{"formula": "the reaction Si2H6* + F* → SiH3SiH2* + HF* on Si-terminated TaSi2(10-12) precovered with 15.7 F per nm²", "case": "1.53 nm² cell", "xc": "rev-vdW-DF2", "remark": "not checked against measurements; the surface itself rearranges; the layer rearranges into a lower form than its reference; it may split as it lands; the layer rearranges into a higher form than its reference, and a lower one may exist; an adsorbed state may be short-lived; the layer has a lower arrangement that the search missed; the search may have missed a lower arrangement of the layer; may include a further rebuilding of the surface", "reaction energy E_rxn, non-interacting separate adsorbates [eV]": 1.37}
{"formula": "ZnF2(110) surface", "case": "ligand transfer F* + AlCl3 → Cl* + AlFCl2, which hands Cl to a top Zn atom (originally bonded to 5 F), 1.65 nm^2 surface supercell", "xc": "r²SCAN+rVV10", "length of the newly formed Cl-Zn bond in the product [Å]": 2.54}
{"formula": "gaseous GaH2(NiPr2)", "case": "name: (diisopropylamido)dihydridogallium", "xc": "G0W0@ωB97X-D3(BJ)//ωB97X-D3(BJ)", "remark": "not checked against measurements", "binding energy of occupied level 20 counted down from the HOMO, degenerate levels counted once [eV]": 25.7, "binding energy of occupied level 21 counted down from the HOMO, degenerate levels counted once [eV]": 27.5}
{"formula": "the gas-phase ligand exchange SiH2ClCH3 + Al(CH3)3 → SiH2(CH3)2 + Al(CH3)2Cl", "xc": "ωB97X-D3(BJ)", "entropy of reaction at 298 K and 1 bar [J/(mol K)]": -4.9, "change in zero-point energy on reaction [kJ mol⁻¹]": 3.9}
{"formula": "hydroxylated monoclinic HfO2 (-111) facet with 2.3 terminal OH and 2.3 μ-OH groups per nm²", "case": "N atom (in C4H12GaN2; bonded to 2 C and Ga, and to Hf of the surface; one of 2 alike) of the adsorbed product of the step O-H* + Ga(NMe2)3 → O-Ga(NMe2)2* + HNMe2, θ = 0.76 nm⁻²", "xc": "PBEsol ΔSCF on r²SCAN+rVV10 geometries", "remark": "not checked against measurements; the product may have lower forms", "core-level N 1s binding-energy shift (relative to N bonded to 2 C and Ga in gaseous Ga(NMe2)3) [eV]": 0.01}
{"formula": "wurtzite AlN", "sg": "P63mc", "case": "Ta on Al's site, charge -1, spin 3/2, about Cs symmetry, nucleus: Al with 4 N at 1.85 to 1.91 Å, 5.25 Å from the atom with the most spin", "xc": "DD-PBE0 on HSE06 geometries", "remark": "sensitive to the k-mesh; the isotropic part lacks core polarization", "²⁷Al Fermi contact coupling A_iso [MHz]": 15.4, "²⁷Al dipolar hyperfine coupling b (A_∥ = a_iso + 2b) [MHz]": 0.70}
{"formula": "SiO2 on Si(001)", "case": "Si dangling bond (backed by three Si, a model of the Pb1 centre) with Al in place of the Si (charge 0; 0.8 Å into the Si from the interface; nearest its centre are Al at 0.0 Å, Si at 2.4 Å and Si at 2.4 Å) in a stack", "xc": "PBEsol on HSE06 geometries", "remark": "atoms' shifts narrowly missed their lab check; one small model of the interface", "defect-induced Si 2p XPS binding energy shift in the initial-state approximation, averaged over 2 atoms located 2.4 Å from the center of the defect [eV]": -0.27, "defect-induced initial-state Si 2p core-level shift for one atom 2.5 Å from the defect center [eV]": -0.19, "defect-induced initial-state Si 2p core-level shift for one atom 3.3 Å from the defect center [eV]": 0.12, "defect-induced O 1s XPS binding energy shift in the initial-state approximation, averaged over 2 atoms located 3.4 Å from the center of the defect [eV]": -0.01, "defect-induced initial-state Si 2p core-level shift for one atom 3.4 Å from the defect center [eV]": 0.12, "defect-induced O 1s core-level binding energy shift (initial-state approximation, mean of 2 atoms at 3.6 Å from the defect centre, lower-valued of 2 groups there) [eV]": 0.03}
{"formula": "Si(001)-(2×1) slab with the remaining surface sites passivated by hydrogen", "case": "band of the twist of GeH2 bonded to two Ge (one mode per cell) at the reacting site after the step Ge2H6(g) → Ge2H5* + H* (at the two atoms of one dimer (bare Ge and bare Ge)), supercell cross-section 2.4 nm²", "xc": "r²SCAN+rVV10", "remark": "the product may have lower forms", "fraction of the band's vibrational character from the assigned motion [%]": 69}
{"formula": "rutile GeO2", "case": "W(Ge) defect, defect charge +1, spin moment 1 μ_B, 1×10²⁰ defects per cm³, phonon-electron scattering not included", "xc": "HSE06 (partly with r²SCAN force constants) + T-matrix and Boltzmann transport", "remark": "the same calculation in r2SCAN missed its lab check on dopants that give free carriers; the defect's scattering is probably a little low; leaves out scattering by the defect's spin or reorientation", "κ_lat perpendicular to c at 300 K [W/m-K]": 32.9, "phonon thermal conductivity parallel to the c-axis at T = 300 K [W/m-K]": 54.5}
{"formula": "rutile TiO2", "case": "W(Ti) defect, net magnetization 0 μB (q = +2), 1 μB (q = +1)", "xc": "DD-r²SCAN", "remark": "depends on the cell's size; such values missed their lab check", "structural relaxation energy of the q = +2 state from the atomic positions of the q = +1 state [eV]": 1.02, "Huang-Rhys parameter for charge state +2, from the relaxed geometry of charge state +1": 28, "effective phonon energy at charge +2, +2/+1 configuration coordinate [meV]": 30, "effective phonon energy at charge +1, +2/+1 configuration coordinate [meV]": 27}
{"formula": "a-Si3N4 surface at coverages of 4.3 nm⁻² for NH2 and 4.3 nm⁻² for NH", "case": "etch step (*N)2(*NH)SiF + HF(g) → (*N)(*NH)SiF2 + *NH (HF breaking the Si-N back bond (to *N), with a neighbouring group of the surface as the proton's relay), site: Si, initial bonds: F 1.61 Å, N 1.70 Å, N 1.78 Å, N 1.82 Å, bond broken: 1.82 Å, cell area: 1.16 nm²", "xc": "RPBE//r²SCAN+rVV10", "remark": "not checked against measurements; one patch of a glass that a learned potential made; one site of one small amorphous model; the surface is metastable, as it has a lower form", "adsorption energy E_ads before reaction (negative = exothermic) [eV]": -0.34, "E(product) − E(separated reactants) at the best site found [eV]": -1.71}
{"formula": "hydroxylated α-cristobalite SiO2(101) (single silanols, 4.9 OH/nm²)", "case": "band of the Si-O stretch of OH bonded to Si (mixed with the rock of CH3 bonded to C; motion of the slab's own bonds; the higher in wavenumber of 2 such; 2 modes per cell) at the reacting site after the step O-SiMe3* + ZnEt2 → O-ZnEt* + SiMe3Et (earlier: SiMe3(NMe2) binds at O-H and loses NMe2 as HNMe2), supercell cross-section 1.6 nm²", "xc": "rev-vdW-DF2", "remark": "the product may have lower forms", "avg. bond length (stretching bonds) [Å]": 1.643}